We ran RPBE ΔSCF on r²SCAN+rVV10 geometries on a Cl atom (in C3H7ClSi; bonded to Si, and to Ru of the surface) of reacted Si(nPr)Cl3 (split into C3H7ClSi (on O and Ru) and 2 × Cl (on Ru)) on Ru(0001), with a quarter layer of O in hcp hollows (2×2) (coverage 0.99 per nm²) (remark: its lab check passed, but had no case like this; other products may be lower) and found that its binding energy Eb of the chlorine 2p3/2 level with respect to the Fermi energy after calibration to one experimental line is 198.75 eV.
When the Fe_Si defect in 3C-carborundum [F-43m, #216] is calculated with DD-RSH-CAM (remark: this method missed its lab check on levels), the ZPL (e⁻ capture at q = 0) is 1.48 eV, the Franck–Condon shift for electron capture at charge 0 is 0.26 eV, the average phonon energy ⟨ħω⟩ for electron trapping at a defect of charge 0 is 86 meV, the lower limit of the Huang-Rhys parameter for electron capture at q = 0 is 3.1, the classical energy barrier to non-radiative electron capture by the defect in charge state 0 is 1.42 eV and the PL peak position for radiative electron capture by the 0 charge state is 1.22 eV.
We ran RPBE ΔSCF on r²SCAN+rVV10 geometries on an Al atom (in AlCl3; bonded to 3 Cl, and to 2 Si and 2 Ti of the surface) of reacted AlCl3 (inserted into a surface bond) on clean C54-TiSi₂(001) (coverage = 0.64/nm2) (remark: not checked against measurements; the thin slab distorts; the surface is metastable, as it has a lower form; other products may be lower) and found that its Al 2p3/2 binding energy shift relative to Al bonded to 3 Cl in gas-phase AlCl₃, with the work function of the adsorbate-free surface added is -4.37 eV.
We ran r²SCAN on r²SCAN+rVV10 geometries on a Mg atom (bonded to 6 C, and to 3 Rh of the surface) of intact adsorbed MgCp2 on bare (111)-oriented rhodium surface (coverage = 1.01/nm2) (remark: partly dissociated, with a bond stretched by over 18%; at best metastable, as a reacted form is lower) and found that its ground-state Bader charge of Mg is 1.58 e, its Bader charge on core-ionised Mg, counting the hole's positive charge is 1.60 e and its adsorbate's uptake of Bader electrons in response to core ionisation (overstates the charge transfer) is 0.98.
We ran r2SCAN on In2O3 (Ia-3) with Ge on 3.12% of the In sites (9.5×10²⁰ cm⁻³) (periodic array of neutral dopants, site beside 6 O, at the undoped r2SCAN lattice, site symmetry -3, no spin-orbit coupling) (remark: not checked against measurements; another form is close in energy, and other methods may prefer it) and found that its Fermi level position above the CBM (pristine host, same electron density, compensating jellium) is 1.212 eV.
We ran r²SCAN with HSE06 band edges + a polaron self-interaction correction on Ca on Dy's site in Dy2O3 [Ia-3] (on the 8a site with 6 O neighbours at a mean 2.28 Å) (remark: such peaks were too low in GaN; this method missed its lab check on levels) and found that its PL peak position for radiative electron capture by the 0 charge state is 3.47 eV.
When a single Mo adatom on one layer of pseudomorphic Pd on Cu(100) is calculated with transition-state theory on RPBE with r²SCAN+rVV10's prefactor (remark: not checked against measurements; a lower route may have been missed; the adatom is metastable, as it's lower once it enters or rearranges the surface; the adatom is partly embedded, or the surface buckles under it; probably depends on the cell's size; functionals disagree on its spin; the added element's arrangement is assumed), the adatom hop rate per path along the easy diffusion direction at 25 °C is 2200 s⁻¹, the adatom hop rate per path along the easy diffusion direction at 100 °C is 160000 s⁻¹, the adatom hop rate per path along the easy diffusion direction at 250 °C is 2.1e+07 s⁻¹ and the adatom hop rate per path along the easy diffusion direction at 400 °C is 3.1e+08 s⁻¹.
We ran r²SCAN with HSE06 band edges on the H_O defect in ordered Hf₀.₅Zr₀.₅O₂ [P-1, #2] (ordered alloy, Wyckoff position 2i with 1 Hf, 2 Zr and 1 O neighbors at an average distance of 2.20 Å) (remark: the carriers may be the host's own; a further charge may be stable; this method missed its lab check) and found that its most positive stable charge state is 1 e and its lowest stable defect charge state is -1 e.
We ran r2SCAN on the (N_O + N_O) complex in monoclinic hafnium(IV) oxide (charge +2, at a 3-fold site of O, C1 symmetry, atom: one of the defect's two N, with 1 N and 3 Hf as neighbours) (remark: the ground state's spin is unsure) and found that its highest local vibrational mode (LVM) frequency with only this atom allowed to move is 1034 cm⁻¹, its Einstein wavenumber along the intermediate principal axis (all other atoms fixed) is 505 cm⁻¹ and its Einstein wavenumber along the softest principal axis (all other atoms fixed) is 418 cm⁻¹.
When wurtzite AlN with Ca on 8.33% of the cation sites and Si on 8.33% of the cation sites ((0001) film at -2% biaxial strain, one quasi-random Al40Ca4Si4N48 cell) is calculated with r²SCAN+rVV10, the average Bader charge of Al is 2.50 e, the average Bader charge of Ca is 1.41 e, the average Bader charge of Si is 3.15 e and the average Bader charge of N is -2.46 e.
When gaseous GeH3(OH)⁺ (doublet, cation of: hydroxygermane) is calculated with ωB97X-D3(BJ), the largest H–Ge–O bond angle is 112 °.
We ran HSE06 ΔSCF on r²SCAN geometries on a Ga atom (neighbours O at 1.82, 1.88 and 1.89 Å; H at 1.63 Å; nearest metal Zn at 3.16 Å; 1.63 Å from the defect) at an O vacancy holding one H (charge +1; as H on metal; the missing O was bonded to 2 Ga and 1 Zn; nearest metals Ga at 1.7 Å, Zn at 1.8 Å, Ga at 2.8 Å, Zn at 3.4 Å and Ga at 3.7 Å) in a-InGaZnO₄ at a low density of 5.24 g/cm³ (remark: not checked against measurements; a learned potential made the glass; the structure isn't a minimum in HSE06; includes a lasting rearrangement of the glass; without the cell's charged background, about 0.2 eV higher per unit of positive charge) and found that its Ga 2p binding energy relative to the average for gallium in the defect-free film is 0.20 eV.
When randomly placed interstitial H atoms in NiAl [Pm-3m] (2.8 per 100 lattice sites) is calculated with PBEsol, the smallest nearest-neighbour separation between hydrogen atoms is 3.55 angstrom, the minimum interatomic distance r_min for H-Al pairs is 2.04 angstrom, the minimum interatomic distance r_min for H-Ni pairs is 1.57 angstrom, the smallest nearest-neighbour separation between aluminum atoms is 2.80 angstrom, the minimum interatomic distance r_min for Al-Ni pairs is 2.41 angstrom and the smallest nearest-neighbour separation between nickel atoms is 2.59 angstrom.
We ran HSE06 on the Cᵢ defect in α-quartz silicon(IV) oxide (charge +1, spin 1/2, about C1 symmetry, nucleus: O with 2 Si at 1.58 to 1.64 Å, 3.87 Å from the atom with the most spin) (remark: a lower, rearranged state exists) and found that its ¹⁷O HFC principal value Aii (lowest in magnitude) is -6.87 MHz, its ¹⁷O A-tensor eigenvalue of intermediate magnitude is -7.07 MHz, its ¹⁷O HFC principal value Aii (greatest in magnitude) is -21.0 MHz and its A_iso^core(¹⁷O) is 3.48 MHz.
We ran r²SCAN+rVV10 on pristine MgO(100) after adsorption of 5.7 HF/nm² (1.41 nm² surface cell) (remark: a rebuilt layer, which a real surface needn't reach; from a provisional projection) and found that its bond-averaged H-O ICOHP for added H atoms with O coordination number 1 is -9.50 eV and its mean H-O bond order (ICOBI) for added H bonded to 1 O is 0.80.
When the In_Mg defect in magnesium aluminium oxide spinel [Fd-3m, #227] is calculated with HSE06 (remark: this method missed its lab check on levels), the no-phonon line energy for hole trapping by the defect in charge state 0 is 5.86 eV, the E_rel (h⁺ capture at q = 0) is 1.15 eV, the average vibrational quantum for hole capture by a center of charge 0 is 90 meV, the lower-bound Huang-Rhys factor for capture of a hole by the defect with charge 0 is 12.8, the classical barrier for nonradiative hole capture in charge state 0 is 4.83 eV and the PL band maximum ħω_max for radiative capture of a VBM hole in charge state 0 is 4.71 eV.
We ran rev-vdW-DF2 on AlHF₂* → AlHF* + F* on Al/Co-terminated CoAl(110) and found that its Al–F distance in the transition state, breaking bond is 2.74 angstrom, its transition-state imaginary-mode wavenumber with immobile slab atoms, sign dropped is 119 cm⁻¹, its q_Bader(ads) at the TS is -0.23 e and its zero-point vibrational energy correction to the forward reaction barrier is -0.03 eV.
We ran HSE06 ΔSCF on r²SCAN geometries on a Zn atom (with a share of the trapped electrons; neighbours O at 1.93, 1.94 and 2.04 Å; nearest metal In at 2.82 Å; 1.92 Å from the defect) at an O vacancy (charge 0; the missing O was bonded to 3 In and 1 Zn; nearest metals Zn at 1.9 Å, In at 2.1 Å, In at 2.2 Å, In at 2.7 Å and Zn at 3.3 Å) in amorphous In-Zn-O with In:Zn = 1:1 (remark: not checked against measurements; a learned potential made the glass; the structure isn't a minimum in HSE06; it may ionize in a larger cell) and found that its Zn 2p binding energy relative to the average for zinc in the defect-free film is -0.23 eV.
We ran r²SCAN on r²SCAN+rVV10 geometries on a C atom (bonded to O and 2 C; C-O 1.25 Å, C-C 1.43 to 1.53 Å) of gaseous 2,2,6,6-tetramethyl-3,5-heptanedione (enol) (Hthd) (isolated-molecule calculation) and found that its ground-state Bader charge of C is 0.80 e and its Bader charge on core-ionised C, counting the hole's positive charge is -0.27 e.
We ran transition-state theory on r²SCAN+rVV10 on the reaction Mo(cht)(CO)3 → Mo(cht)(CO)2* + CO* (Mo(cht)(CO)3 = tricarbonyl(cycloheptatriene)molybdenum) on Pt (111), bare (1.07 nm² supercell, gas pressure 10 Pa) (remark: this method missed its lab check on sticking probabilities; a lower, reacted state exists; crowded by its periodic images; its electronic state is in doubt; the adsorbed molecule has a nearly broken bond) and found that its log10 of the forward prefactor in s⁻¹ at 250 °C, with the adsorbed state as the initial state is 14.0 and its log10 of the surface reaction rate constant relative to the adsorbed state, k in s⁻¹, T = 250 °C is 8.0.
When the gas-phase dissociation SbHBr → SbH + Br is calculated with ωB97M-V//ωB97X-D3(BJ) (remark: not checked against measurements), the bond dissociation energy D_0 is 2.57 eV.
We ran scalar-relativistic r²SCAN on a neutral Rb atom interacting with a neutral Pb atom in vacuum (lowest-energy electronic state found) and found that its energy of the next electron configuration found above the lowest at 0.35 Å separation is 0.23 eV, its energy of the next electron configuration found above the lowest at 0.45 Å separation is 0.30 eV, its energy of the next electron configuration found above the lowest at 0.5 Å separation is 0.84 eV, its energy of the next electron configuration found above the lowest at 0.6 Å separation is 0.04 eV, its energy of the next electron configuration found above the lowest at 0.7 Å separation is 0.13 eV and its energy of the next electron configuration found above the lowest at 0.8 Å separation is 0.79 eV.
When GaAs (gallium monoarsenide) [F-43m, #216] (uniaxial deformation normal to the (100) planes, Poisson effect suppressed) is calculated with r2SCAN, the volume strain εV in tension at ε = 1.2% is 1.2 %, the volume strain εV in tension at ε = 3% is 3.0 %, the volume strain εV in tension at ε = 6% is 6.0 %, the volume strain εV in tension at ε = 9% is 9.0 %, the volume strain εV in tension at ε = 12% is 12.0 % and the volume strain εV in tension at ε = 15% is 15.0 %.
When Heusler LiRhGa₂ (DFT-r2SCAN optimised crystal structure) is calculated with PBEsol, the vF (Fermi-surface average) is 8.91 ×10⁵ m/s.
When the aqueous ligand exchange reaction [TiO(OH)₄]²⁻ + C₄H₆O₆ → [Ti(C₄H₃O₆)(OH)₃(H₂O)]²⁻ + H₂O (ligand, in any protonation state: L-tartrate) is calculated with ωB97M-V/C-PCM//B3LYP-D4 with no outer waters (remark: not checked against measurements, and ωB97M-V/SMD's mean absolute error on binding constants is 8.1 log units), the log K value for the reaction at 25 °C is 28.6.
We ran CCSD(T)//ωB97X-D3(BJ) on dissociative electron attachment to gas-phase CF₃CF=CHF giving F⁻ + CF₃CFCH (parent molecule: (Z)-1,2,3,3,3-pentafluoropropene) (remark: not checked against measurements) and found that its 0 K thermochemical threshold energy is 1.85 eV.
When an O atom (bonded to 2 Ga and 2 Zn; 2.50 Å from the defect) at an O vacancy holding one H (charge -1; as H on metal; the missing O was bonded to 2 Ga and 2 Zn; nearest metals Ga at 1.8 Å, Ga at 2.2 Å, Zn at 2.4 Å, Zn at 2.6 Å and Zn at 2.9 Å) in amorphous indium gallium zinc oxide with an atomic ratio of In:Ga:Zn = 1:3:6 is calculated with HSE06 on r²SCAN geometries (remark: such values missed their lab check; a learned potential made the glass; metals trap two of the electrons, and in HSE06 such forms are almost never as stable as charge +1), the ¹⁷O C_Q is 2.54 MHz.
When the aqueous cleavage of the Si-O bond of Si(OSiH3)2F-OSiH3 (a cluster model of SiO2) by water (helped by HF) (3 further explicit waters, etchant at 1 mol/L, associative path) is calculated with ωB97M-V/C-PCM//B3LYP-D4 (remark: this method missed its lab check), the relative Gibbs energy of the pre-reactive complex (25 °C, separated reactants as zero) is 38.8 kJ mol⁻¹, the G_rel of the 1st TS (forming Si–O bond, 25 °C, zero at separated reactants) is 62.5 kJ mol⁻¹, the ΔG(INT) vs. separated reactants (adduct, 25 °C) is 56.7 kJ mol⁻¹, the free energy of the second transition state (Si–O bond breaking and 3 hydrogen transfers) with respect to the isolated reactants at 25 °C is 81.7 kJ mol⁻¹ and the relative free energy of the product complex (PC) at 25 °C, with the sum of the isolated reactants set to zero is 50.1 kJ mol⁻¹.
When migration of the nitrogen interstitial in W (wolfram) [Im-3m, #229] (p(NH₃) = p(H₂) = 1 bar, assuming a dilute solution and no compound formation) is calculated with RPBE + harmonic transition-state theory on rescaled r²SCAN geometries and vibrations (remark: the same calculation in r2SCAN missed its lab check on diffusivities), the log10 P (permeability in atoms/m/s, T = 100 °C) is -17.2, the log10 P (permeability in atoms/m/s, T = 400 °C) is 1.0 and the log10 P (permeability in atoms/m/s, T = 800 °C) is 9.7.
When an O atom (bonded to 1 In, 1 Ga and 1 Zn; 2.43 Å from the defect) at an O vacancy (charge 0; the missing O was bonded to 1 In and 2 Ga; nearest metals Ga at 1.6 Å, Ga at 1.6 Å, In at 2.7 Å, Ga at 3.2 Å and Zn at 3.3 Å) in amorphous In-Ga-Zn oxide (In:Ga:Zn = 2:1:2) is calculated with r2SCAN (remark: not checked against measurements; a learned potential made the glass; with the core hole its sign may differ), the O 1s binding energy shift in the initial-state approximation, relative to the O mean in the pristine film is 0.00 eV and the initial-state O 1s core-level binding energy shift relative to the same atom in the defect-free structure is 0.10 eV.
We ran PBEsol ΔSCF on HSE06 geometries on a Ga atom (bonded to 4 O at 1.83 to 1.89 Å; 0.5 Å into the amorphous InGaZn4O7 from the interface) in a stack of a-HfO₂ on a-InGaZn₄O₇ (remark: atoms' shifts narrowly missed their lab check; one small model of the interface) and found that its ΔEB(Ga 2p) referenced to the average line position inside the a-InGaZn₄O₇ layer is -0.18 eV, its Ga 2p XPS shift (initial-state part, referenced to the average peak position inside the amorphous InGaZn₄O₇ film) is -0.17 eV and its core-hole screening contribution to the Ga 2p shift with respect to the average line in the interior of the amorphous InGaZn₄O₇ is -0.01 eV.
When a free-standing (100) film of 6 cation layers cut from monoclinic (P21/c) ZrO2 (with 1 × (O replaced by NH) on each face per 28 Å² cell) is calculated with HSE06 on r²SCAN+rVV10 geometries (remark: not checked against measurements; sensitive to the arrangement of H; the k-mesh can miss a band edge), the mean IE of the two faces is 6.80 eV, the EA (average of both surfaces) is 1.71 eV and the calculated bandgap energy (counting any surface states) is 5.09 eV.